First-principles data

## MoCo in R-3m, +0.75% biaxial strain in the (0001) plane
DFT (PBE) results
out-of-plane strain ε⊥ for the (0001) orientation: -0.394 %